Computed values

rhombohedral Y-Ni compound Y$_{3}$Ni$_{2}$ in R$\bar{3}$, #148 | r²SCAN | σ$_{abs}$/V for a small spherical nanoparticle in water at λ = 400–700 nm: 17 μm²/μm³ | σ$_{abs}$/V for a small spherical nanoparticle in water at λ = 700–1350 nm: 5.2 μm²/μm³
rhombohedral Sc$_{8}$P$_{3}$Te$_{4}$Se in R$\bar{3}$m, #166 | r²SCAN | σ$_{abs}$/V for a small spherical nanoparticle in water at λ = 400–700 nm: 13 μm²/μm³ | σ$_{abs}$/V for a small spherical nanoparticle in water at λ = 700–1350 nm: 10 μm²/μm³